DFT results

formula & space group & case & functional & average in-plane normal stress (+ tensile, − compressive) [GPa] \\
\hline
Cu₅AuAg₂In₆Sn₂ & Fmm2 & ε_biax = +2.4% in the (010) plane, all other strains zero & DFT (PBEsol) & 3.765 \\
Pb2YNbO6 & C2/m & +2.4% biaxial strain in the (001) plane, other dimensions held & DFT (PBEsol) & 6.999 \\
U₃ReO₁₂ (uranium rhenium oxide) & Im-3m & ε_biax = +2.25% in the (110) plane, all other strains zero & r2SCAN meta-GGA & 7.115 \\
In₂AlN₂As & P3m1 & (0001) plane strained biaxially by -2% & GAM & -3.399 \\
YCu₂Sn₂ intermetallic & P4/nmm & (001) plane strained biaxially by +2% & HSE06 hybrid DFT & 2.236 \\
Ni₂GeSi & P4/nmm & (001) plane strained biaxially by -1.5% & r2SCAN meta-GGA & -4.341 \\
LiYbAg2Sb2 & P-3m1 & +1.5% biaxial strain in the (0001) plane & r2SCAN meta-GGA & 1.666 \\
Cu₄Al intermetallic & P2₁3 & ε_biax = +3% in the (001) plane, all other strains zero & r2SCAN meta-GGA & 8.056 \\
TbTe & Fm-3m & +1% biaxial strain in the (110) plane & DFT (PBEsol) & 0.807 \\
Hf₅RhRu₄ intermetallic & P4/mmm & ε_biax = +2% in the (001) plane, all other strains zero & r2SCAN meta-GGA & 9.328 \\
indium monobismuthide (InBi) & P4/nmm & (100) plane strained biaxially by -2.4% & DFT (PBEsol) & -1.071 \\
Ba₂HfZrF₁₂ (barium hafnium zirconium fluoride) & C222 & ε_biax = +1.5% in the (100) plane, all other strains zero & DFT (PBEsol) & 2.797 \\
Cr₃Ge (chromium germanide) & Fm-3m & (111) plane strained biaxially by -1% & r2SCAN meta-GGA & -2.209 \\
InAl3S4 & P63mc & +3% biaxial strain in the (0001) plane & rev-vdW-DF2 & 3.292 \\
TiOsFeAl intermetallic & F-43m & (001) plane strained biaxially by +2.4% & r2SCAN meta-GGA & 6.632 \\
monoclinic digallium trisulfide & - & (001) plane strained biaxially by +3.6% & r2SCAN meta-GGA & 2.075 \\
hexagonal Fe₃Ge & - & (0001) plane strained biaxially by -3.6% & DFT (PBEsol) & -15.65 \\
SmIr3B & Pm-3m & +1.5% biaxial strain in the (001) plane & r2SCAN meta-GGA & 6.223 \\
manganese mononitride (MnN) & I4/mmm & (001) plane strained biaxially by +1% & DFT-LDA & 5.249 \\
Zn₇Cu intermetallic & Fmmm & ε_biax = -4.5% in the (010) plane, all other strains zero & r2SCAN meta-GGA & -12.95 \\
Sr2CuPd3P4 & P-4m2 & +3% biaxial strain in the (001) plane & r2SCAN meta-GGA & 3.809 \\
CrIr₇ intermetallic & Fm-3m & (111) plane strained biaxially by -1.5% & DFT-LDA & -14.54 \\
MnRhCoSi & F-43m & -2% biaxial strain in the (001) plane & r2SCAN meta-GGA & -5.954 \\
AgNi2VS4 & P-42m & -1% biaxial strain in the (001) plane & DFT (PBEsol) & -1.058 \\